First-principles data

When the reaction [C5H7O2]* + Hf(OiPr)4 → OiPr* + [C5H7O2]Hf(OiPr)3* (Hf(OiPr)4 = tetraisopropoxohafnium) at a full inhibitor layer of acetylacetone (enol) (bound by Hacac → C5H7O2* + ½ H2; 2.7 per nm²) on clean Cu(111) (lateral cell area: 1.48 nm²) is calculated with r2SCAN+rVV10 (remark: an unconfirmed saddle), the atoms-in-molecules (AIM) charge of the reacting Cu atom at the transition state is 0.21 e and the atoms-in-molecules (AIM) charge of the reacting Hf atom at the transition state is 2.70 e.